Relaxed structures from a DFT study of Si on P's site at the P core of the 90° Shockley partial in InP (F-43m)

They can include metastable forms and reference structures, such as a clean host or a free molecule. Learned potentials proposed many of the starting structures, and made any amorphous part.

The defect in the dipole's cell (In288P287Si, charge +1, net moment 2 μB), relaxed in r2SCAN:
576
Lattice="20.4103 -20.5032 0.021 22.9027 20.5032 -0.0398 0 0 16.707" pbc="T T T"
P 11.419 -10.676 0.017
P 21.139 -7.264 0.005
P 28.305 -7.262 0.006
In 8.951 -6.398 0.011
In 23.549 -6.398 0.004
In 30.707 -6.42 0.029
P 30.801 -3.872 0.017
P 37.69 -3.924 -0.006
P 8.859 -3.834 0.008
P 23.694 -3.838 0.001
In 18.927 -2.989 0.003
In 26.105 -2.956 -0.005
P 3.577 -0.443 0.018
P 19.32 -0.45 0.005
In 8.174 0.441 0.034
P 36.869 2.922 -0.014
P 22.061 2.985 -0.004
P 15.006 3.105 -0.008
In 17.387 3.907 0.002
In 24.485 3.86 -0.009
P 17.442 6.445 0.009
P 24.595 6.416 -0.004
P 31.879 6.367 0.032
In 34.307 7.239 -0.011
In 19.836 7.285 -0.001
In 27.019 7.257 -0.001
P 12.652 9.805 -0.01
P 19.842 9.833 0.005
P 27.051 9.821 -0.008
In 15.049 10.64 0.036
In 22.237 10.693 -0.01
In 29.47 10.671 0.003
P 29.439 13.238 -0.021
P 22.184 13.25 -0.017
In 17.389 14.038 -0.006
In 24.586 14.099 -0.026
In 31.88 3.783 0.099
P 15.006 13.179 0.091
In 14.555 0.597 0.205
In 33.196 -3.015 0.27
Si 33.959 -0.607 0.931
In 12.046 0.633 1.428
P 36.097 -0.627 1.776
P 12.747 -3.719 1.943
In 12.671 -6.311 2.035
P 30.02 -0.484 2.034
In 25.38 0.442 1.993
In 40.859 0.441 2.025
P 11.436 3.063 2.005
In 6.753 3.903 2.027
In 13.8 3.97 2.047
In 9.065 7.305 2.036
In 23.226 17.509 2.041
P 22.871 20.059 2.024
P 17.627 -17.512 2.079
In 20.032 -16.651 2.083
P 19.915 -14.097 2.087
P 27.09 -14.06 2.073
In 15.024 -13.277 2.092
In 22.316 -13.239 2.085
P 15.037 -10.692 2.09
P 22.288 -10.684 2.087
P 29.451 -10.666 2.082
In 31.863 -9.883 2.093
In 10.215 -9.784 2.11
In 17.462 -9.83 2.093
In 24.685 -9.818 2.089
P 31.85 -7.355 2.099
P 17.517 -7.261 2.099
P 24.722 -7.266 2.09
P 10.234 -7.192 2.096
In 19.945 -6.408 2.095
In 27.122 -6.413 2.087
P 27.228 -3.859 2.08
P 5.22 -3.831 2.095
P 20.095 -3.847 2.101
In 36.518 -3.138 2.11
In 7.641 -2.961 2.128
In 22.523 -2.971 2.085
In 29.628 -3.022 2.084
In 15.28 -2.946 2.066
P 15.854 -0.446 2.15
P 22.928 -0.429 2.062
In 4.761 0.435 2.108
In 18.246 0.427 2.129
P 4.399 2.978 2.065
P 18.497 2.979 2.093
P 25.705 2.99 2.065
In 35.516 3.696 2.075
In 28.168 3.815 2.071
In 20.897 3.852 2.09
P 35.508 6.305 2.063
P 21.001 6.408 2.09
P 28.241 6.387 2.081
P 13.847 6.492 2.086
In 30.676 7.232 2.128
In 16.257 7.276 2.098
In 23.404 7.276 2.086
P 16.25 9.814 2.119
P 23.434 9.835 2.082
P 30.703 9.817 2.091
In 18.64 10.671 2.095
In 25.844 10.688 2.078
P 18.586 13.219 2.092
P 25.809 13.252 2.066
In 20.97 14.089 2.073
In 28.222 14.107 2.069
P 20.842 16.644 2.051
In 34.233 -6.526 2.232
P 7.225 -0.41 2.216
P 33.01 2.892 2.246
P 34.166 -4.008 2.398
In 32.37 0.368 2.662
P 12.184 -0.402 3.848
In 37.115 0.414 3.969
In 11.605 -2.909 4.092
P 26.415 -0.437 4.144
P 39.603 -0.436 4.062
In 1.139 0.435 4.141
In 28.805 0.43 4.056
P 14.909 2.982 4.125
P 36.853 2.962 4.139
P 7.918 3.127 4.143
In 39.284 3.833 4.121
In 10.306 3.977 4.097
P 10.265 6.503 4.123
P 24.442 16.644 4.134
In 19.643 17.526 4.132
P 21.233 -17.519 4.172
In 23.622 -16.649 4.173
P 16.278 -14.107 4.174
P 23.509 -14.101 4.175
In 18.695 -13.25 4.173
In 25.897 -13.238 4.171
P 11.422 -10.69 4.19
P 18.678 -10.689 4.176
P 25.858 -10.693 4.176
In 28.252 -9.853 4.172
In 13.833 -9.781 4.169
In 21.09 -9.832 4.176
P 21.14 -7.274 4.178
P 28.251 -7.318 4.178
P 13.862 -7.191 4.151
In 30.665 -6.573 4.187
In 16.314 -6.377 4.185
In 23.546 -6.404 4.176
In 9.025 -6.281 4.186
P 30.638 -4.055 4.165
P 37.714 -3.91 4.208
P 16.429 -3.81 4.196
P 23.683 -3.849 4.173
P 9.054 -3.667 4.184
In 3.939 -3.005 4.174
In 18.9 -2.974 4.185
In 26.091 -2.984 4.165
P 3.552 -0.457 4.156
P 19.339 -0.439 4.244
In 14.642 0.424 4.206
In 21.778 0.434 4.182
P 29.349 2.949 4.19
P 22.08 2.984 4.171
In 17.313 3.835 4.171
In 24.503 3.852 4.157
P 17.405 6.39 4.186
P 24.612 6.415 4.166
P 31.873 6.358 4.244
In 34.308 7.221 4.155
In 12.666 7.31 4.174
In 19.805 7.251 4.177
In 27.034 7.271 4.164
P 12.647 9.84 4.18
P 19.827 9.805 4.178
P 27.076 9.843 4.162
In 15.06 10.622 4.218
In 22.223 10.675 4.17
In 29.497 10.716 4.17
P 22.174 13.233 4.16
P 29.502 13.301 4.152
In 17.399 14.045 4.192
In 24.574 14.087 4.152
In 8.265 0.621 4.314
In 31.849 3.774 4.323
P 15.034 13.151 4.271
In 32.931 -3.11 4.469
P 32.217 -0.629 5.148
In 10.963 0.633 5.793
P 30.142 -0.63 5.972
P 36.131 -0.496 6.122
In 40.836 0.434 6.144
In 29.581 -3.126 6.244
In 4.662 0.441 6.248
P 4.397 2.989 6.24
P 11.429 3.089 6.191
In 13.849 3.882 6.237
In 28.124 3.852 6.248
P 13.836 6.427 6.248
P 35.557 6.396 6.247
In 9.069 7.304 6.222
In 25.844 10.676 6.249
P 25.804 13.24 6.238
In 20.975 14.092 6.248
In 28.216 14.092 6.234
P 20.843 16.65 6.224
In 23.226 17.517 6.221
P 22.871 20.069 6.186
P 17.607 -17.517 6.255
In 20.019 -16.659 6.259
P 19.905 -14.103 6.266
P 27.092 -14.057 6.269
In 15.069 -13.23 6.263
In 22.309 -13.246 6.266
P 15.052 -10.66 6.255
P 22.279 -10.691 6.268
P 29.454 -10.663 6.262
In 31.86 -9.856 6.291
In 10.216 -9.789 6.277
In 17.478 -9.821 6.263
In 24.677 -9.827 6.263
P 17.529 -7.259 6.26
P 24.708 -7.276 6.268
P 31.848 -7.322 6.3
P 10.232 -7.196 6.273
In 19.954 -6.408 6.266
In 27.11 -6.443 6.269
In 12.669 -6.318 6.259
P 20.1 -3.852 6.264
P 27.185 -3.894 6.268
P 5.209 -3.849 6.253
P 12.736 -3.723 6.259
In 7.627 -2.973 6.251
In 22.527 -2.979 6.264
In 36.507 -3.043 6.27
In 15.245 -2.924 6.301
P 7.063 -0.452 6.29
P 22.923 -0.439 6.276
In 18.095 0.432 6.309
In 25.334 0.459 6.26
P 18.477 2.973 6.261
P 25.679 3.002 6.26
In 20.889 3.839 6.254
In 35.642 3.831 6.267
In 6.758 3.906 6.261
P 20.997 6.398 6.261
P 28.227 6.414 6.264
In 16.239 7.254 6.278
In 23.403 7.264 6.252
In 30.66 7.261 6.305
P 16.246 9.796 6.304
P 23.433 9.825 6.255
P 30.697 9.837 6.267
In 18.64 10.65 6.269
P 18.598 13.197 6.269
In 34.243 -6.513 6.366
P 15.615 -0.379 6.411
P 33.22 2.938 6.421
P 34.188 -3.973 6.478
In 33.84 0.454 6.812
P 10.534 -0.471 8.06
In 29.115 0.433 8.201
In 37.362 0.397 8.16
P 21.233 -17.521 8.346
In 25.898 -13.198 8.348
In 28.281 -9.805 8.349
P 13.89 -7.231 8.329
P 37.695 -3.925 8.35
P 16.476 -3.845 8.349
In 3.968 -2.992 8.349
In 11.281 -2.952 8.26
In 26.1 -2.957 8.35
P 39.757 -0.454 8.272
P 26.622 -0.429 8.271
In 1.137 0.43 8.332
In 21.735 0.439 8.343
P 36.882 2.932 8.341
P 7.941 2.999 8.322
P 29.385 2.976 8.313
P 15.007 3.104 8.345
In 39.292 3.848 8.318
In 10.286 3.947 8.295
In 24.481 3.862 8.345
P 24.592 6.418 8.35
P 10.258 6.476 8.306
In 34.306 7.235 8.34
In 12.665 7.276 8.333
P 12.652 9.809 8.343
P 27.049 9.823 8.345
In 22.239 10.692 8.344
P 22.187 13.249 8.337
P 29.438 13.242 8.332
In 17.395 14.033 8.349
In 24.589 14.099 8.328
P 24.463 16.659 8.309
In 19.641 17.493 8.317
In 23.621 -16.651 8.351
P 16.28 -14.094 8.356
P 23.518 -14.096 8.352
In 18.698 -13.241 8.356
P 11.418 -10.68 8.371
P 18.676 -10.679 8.357
P 25.88 -10.653 8.352
In 13.84 -9.808 8.35
In 21.089 -9.823 8.356
P 21.138 -7.264 8.359
P 28.307 -7.256 8.358
In 8.951 -6.397 8.364
In 16.333 -6.404 8.352
In 23.548 -6.398 8.358
In 30.709 -6.419 8.38
P 30.785 -3.858 8.367
P 8.86 -3.834 8.361
P 23.691 -3.838 8.356
In 18.926 -2.99 8.357
P 19.317 -0.451 8.36
P 3.582 -0.442 8.373
In 8.175 0.442 8.388
P 22.058 2.985 8.35
In 17.388 3.904 8.356
P 17.444 6.442 8.363
P 31.88 6.355 8.386
In 19.838 7.283 8.353
In 27.015 7.26 8.353
P 19.844 9.831 8.36
In 15.049 10.643 8.388
In 29.468 10.676 8.355
P 15.008 13.186 8.442
In 31.869 3.77 8.456
In 33.193 -3.078 8.64
In 14.554 0.596 8.559
P 33.94 -0.607 9.256
In 12.046 0.633 9.781
P 36.015 -0.627 10.093
P 12.747 -3.719 10.296
P 17.634 -17.508 10.434
In 20.038 -16.648 10.438
P 19.917 -14.095 10.44
P 27.091 -14.058 10.426
In 15.027 -13.275 10.447
In 22.318 -13.237 10.439
P 15.036 -10.691 10.443
P 22.289 -10.682 10.44
P 29.452 -10.663 10.436
In 31.865 -9.881 10.447
In 17.462 -9.83 10.447
In 24.687 -9.816 10.442
P 24.724 -7.264 10.443
P 10.234 -7.192 10.449
In 19.945 -6.408 10.449
In 27.124 -6.412 10.443
In 12.671 -6.311 10.388
P 27.229 -3.858 10.434
P 5.221 -3.83 10.449
In 22.522 -2.97 10.441
In 15.279 -2.946 10.42
P 30.047 -0.493 10.364
P 22.925 -0.428 10.419
In 25.374 0.446 10.354
In 40.865 0.446 10.379
P 4.4 2.98 10.419
P 18.497 2.978 10.447
P 25.7 2.992 10.42
P 11.435 3.063 10.358
In 35.542 3.706 10.43
In 28.16 3.82 10.428
In 6.753 3.905 10.381
In 20.896 3.852 10.445
In 13.8 3.969 10.399
P 35.508 6.309 10.418
P 21 6.407 10.445
P 28.238 6.39 10.433
P 13.847 6.492 10.438
In 9.066 7.308 10.389
In 16.257 7.275 10.45
In 23.403 7.276 10.441
P 23.434 9.835 10.436
P 30.702 9.82 10.441
In 18.642 10.669 10.448
In 25.844 10.689 10.433
P 18.589 13.219 10.447
P 25.81 13.252 10.421
In 20.974 14.088 10.427
In 28.223 14.108 10.423
P 20.845 16.643 10.407
In 23.229 17.509 10.395
P 22.873 20.06 10.376
In 10.215 -9.784 10.463
P 17.517 -7.261 10.453
P 31.849 -7.349 10.451
P 20.094 -3.847 10.456
In 36.516 -3.14 10.456
In 7.643 -2.961 10.482
In 29.629 -3.032 10.454
P 15.853 -0.447 10.504
In 4.766 0.437 10.462
In 18.244 0.426 10.485
In 30.672 7.237 10.475
P 16.251 9.813 10.468
In 34.231 -6.524 10.579
P 7.228 -0.41 10.569
P 33.029 2.883 10.594
P 34.165 -3.99 10.767
In 32.356 0.41 11.019
P 12.182 -0.402 12.202
In 11.605 -2.909 12.446
P 39.588 -0.437 12.396
In 28.833 0.424 12.403
In 37.092 0.413 12.355
P 21.235 -17.518 12.527
In 23.623 -16.648 12.527
P 16.278 -14.107 12.528
P 23.509 -14.1 12.529
In 18.695 -13.25 12.527
In 25.898 -13.237 12.525
P 11.422 -10.687 12.543
P 18.679 -10.689 12.529
P 25.859 -10.691 12.53
In 28.253 -9.852 12.527
In 13.833 -9.78 12.523
In 21.091 -9.831 12.53
P 21.142 -7.273 12.531
P 28.254 -7.316 12.533
P 13.862 -7.19 12.504
In 30.669 -6.575 12.547
In 16.314 -6.376 12.539
In 23.548 -6.402 12.53
In 9.025 -6.281 12.54
P 30.65 -4.056 12.526
P 16.429 -3.81 12.55
P 23.687 -3.847 12.527
P 9.054 -3.667 12.538
In 3.94 -3.005 12.528
In 18.9 -2.973 12.539
In 26.096 -2.982 12.523
P 3.555 -0.457 12.508
P 26.437 -0.435 12.491
In 1.143 0.436 12.492
In 21.777 0.435 12.539
P 29.354 2.949 12.535
P 14.908 2.982 12.478
P 22.08 2.984 12.526
P 36.855 2.963 12.497
P 7.918 3.127 12.497
In 17.312 3.836 12.525
In 39.287 3.833 12.476
In 24.502 3.854 12.513
In 10.305 3.977 12.45
P 17.405 6.39 12.539
P 24.611 6.416 12.521
P 10.265 6.503 12.477
In 34.309 7.224 12.513
In 12.666 7.31 12.526
In 19.804 7.251 12.531
In 27.033 7.272 12.52
P 12.646 9.84 12.532
P 19.827 9.805 12.533
P 27.076 9.843 12.516
In 22.223 10.675 12.525
In 29.497 10.716 12.523
P 22.175 13.232 12.515
P 29.503 13.301 12.505
In 17.397 14.052 12.542
In 24.575 14.086 12.507
P 24.443 16.644 12.488
In 19.639 17.526 12.483
P 37.706 -3.9 12.56
P 19.338 -0.439 12.599
In 14.64 0.424 12.56
P 31.872 6.364 12.583
In 15.06 10.621 12.564
P 15.034 13.151 12.613
In 8.265 0.621 12.668
In 31.849 3.786 12.673
In 32.938 -3.104 12.86
P 32.274 -0.61 13.492
In 10.962 0.632 14.149
P 30.186 -0.63 14.307
P 36.096 -0.498 14.476
In 40.833 0.433 14.487
P 11.429 3.089 14.545
P 22.87 20.069 14.53
P 17.605 -17.518 14.609
In 20.017 -16.66 14.613
P 19.905 -14.103 14.619
P 27.09 -14.059 14.623
In 15.069 -13.228 14.618
In 22.308 -13.246 14.619
P 15.054 -10.657 14.608
P 22.28 -10.69 14.621
P 29.451 -10.667 14.616
In 31.857 -9.863 14.645
In 10.217 -9.788 14.631
In 17.48 -9.82 14.617
In 24.678 -9.825 14.617
P 17.531 -7.258 14.613
P 24.711 -7.274 14.621
P 10.232 -7.195 14.627
In 19.956 -6.407 14.619
In 27.113 -6.439 14.625
In 12.669 -6.318 14.613
P 5.209 -3.85 14.607
P 20.103 -3.851 14.617
P 27.197 -3.889 14.621
P 12.736 -3.722 14.613
In 29.6 -3.126 14.612
In 7.627 -2.974 14.605
In 22.53 -2.978 14.617
In 36.488 -3.036 14.626
P 7.062 -0.453 14.643
P 22.932 -0.438 14.626
In 4.661 0.44 14.603
In 25.348 0.457 14.609
P 4.396 2.988 14.595
P 18.476 2.974 14.615
P 25.684 3.001 14.611
In 20.888 3.84 14.609
In 28.13 3.847 14.601
In 35.628 3.833 14.624
In 6.757 3.905 14.615
In 13.849 3.883 14.59
P 13.836 6.428 14.6
P 20.997 6.399 14.616
P 28.23 6.41 14.615
P 35.559 6.4 14.602
In 9.068 7.301 14.576
In 16.238 7.257 14.63
In 23.403 7.265 14.608
P 23.433 9.825 14.61
P 30.698 9.837 14.618
In 18.637 10.653 14.621
In 25.844 10.676 14.604
P 18.594 13.201 14.62
P 25.804 13.239 14.593
In 20.971 14.093 14.6
In 28.217 14.091 14.588
P 20.838 16.651 14.575
In 23.222 17.517 14.572
P 31.846 -7.333 14.657
In 34.242 -6.531 14.716
In 15.245 -2.923 14.655
In 18.093 0.433 14.664
P 33.203 2.967 14.748
In 30.662 7.261 14.655
P 16.243 9.799 14.654
P 34.188 -4.009 14.84
P 15.614 -0.378 14.764
In 33.807 0.496 15.266
P 10.534 -0.472 16.415
In 37.365 0.38 16.508
In 11.281 -2.952 16.614
P 39.769 -0.454 16.613
P 26.637 -0.43 16.618
In 29.141 0.432 16.556
In 10.286 3.945 16.649
P 21.23 -17.523 16.7
In 23.618 -16.653 16.705
P 16.279 -14.098 16.71
P 23.516 -14.099 16.706
In 18.695 -13.243 16.71
In 25.896 -13.2 16.702
P 18.676 -10.681 16.71
P 25.877 -10.656 16.706
In 13.842 -9.807 16.704
In 21.089 -9.824 16.71
In 28.277 -9.808 16.703
P 13.891 -7.229 16.682
In 16.334 -6.402 16.705
P 16.477 -3.844 16.702
In 3.965 -2.993 16.702
In 1.13 0.428 16.683
In 21.74 0.438 16.693
P 7.941 2.997 16.676
P 29.394 2.978 16.664
In 39.275 3.841 16.671
P 10.257 6.474 16.659
In 12.665 7.274 16.687
P 24.46 16.659 16.66
In 19.633 17.495 16.668
